{"compound": "famatinite Ga₀.₇₅Al₀.₂₅As", "system": "[100] axis strained uniaxially by +2%", "method": "PBEsol", "hole effective mass (harmonic mean over directions) [mₑ]": 0.101, "energy difference ΔE with respect to the unstrained lattice [meV per atom]": 2.157, "uniaxial tensile stress (negative in compression) [GPa]": 1.560}